DFT results

rock-salt lead polonide
functional: r2SCAN+rVV10
density: 9.54 g/cm³
energy above competing phases: -143 meV/atom
cohesive energy: 3.11 eV/atom
experimental value: density 9.6 g/cm³ (halite)

Li3LaSbAs (P2/m)
functional: DFT-r2SCAN
volume: 21.2 Å³/atom

CaZn2Al3 (P6/mmm, no. 191)
functional: r2SCAN, for the best-conducting or the mean polarisation
energy of the lowest plasmon for the best-conducting or the mean polarisation: 13.30 eV

L12 YAl3 (Pm-3m), wavelength: 555, thickness: 10
functional: DFT-r2SCAN
yellowness b*: -3
chroma C*: 4
share of sunlight that a flat surface absorbs: 39 %
transmittance of daylight through a film 10 nm thick: 11 %
width of the hyperbolic range of photon energy: 0.00 eV
contrast of the reflectance between polarisations at 555 nm: 0 points

Sr5Ni2Se3 (Cmmm, no. 65)
functional: DFT-r2SCAN
density: 4.38 g/cm³
energy above competing phases: 74 meV/atom
cohesive energy: 3.95 eV/atom

Rb2K2I (P-3m1, no. 164)
functional: r2SCAN+rVV10
energy above competing phases: 25 meV/atom
states at Fermi level: 0.50 per eV per atom

KGdS4 (P4/nbm)
functional: DFT (LDA)
depth of absorption at 30.4 nm by TDDFT: 40.8 nm
depth of absorption at 58.4 nm by TDDFT: 15.0 nm
reflectance at 30.4 nm by TDDFT: 0.64 %
reflectance at 58.4 nm by TDDFT: 6.0 %
depth of absorption at 30.4 nm over that at 58.4 nm: 2.7

BaPtGa (P213, no. 198)
functional: DFT-r2SCAN
net moment: 0.00 μB/atom

Li2SnO2 (P21/m, no. 11)
functional: optB86b-vdW
energy of formation: -1.68 eV/atom

LCO (P63/mmc, no. 194)
functional: r2SCAN+U, of the electrons alone, at long wavelengths
birefringence: 0.548
refractive index: 2.281

NaTaWB6 (R3m, no. 160)
functional: DFT-r2SCAN
density: 9.31 g/cm³
energy above competing phases: 32 meV/atom
cohesive energy: 6.40 eV/atom
states at Fermi level: 0.07 per eV per atom

C6H6N4 (P-1, no. 2)
functional: HSE06+D3
theoretical band gap: 4.06 eV